We ran MACE-MPA-0 (machine-learned potential) on calcium zinc oxide (CaZnO₂) [P3m1] (remark: without LO-TO splitting) and found that its ω_max(Γ) is 469 cm^-1.